DFT results

Pd9Sn2Pb [P-3m1, #164]; SCAN (remark: doubtful: it includes the strain energy of another functional's geometry); ΔE_mix vs. Pm-3m Pd3Sn and Pm-3m Pd3Pb: 1.964 meV per atom
Ca3Ir2B [C2/c, #15], (100) surface plane, 4.5 Å thin film; HSE06 (remark: doubtful: it includes the strain energy of another functional's geometry); surface energy σ: 0.9 J m-2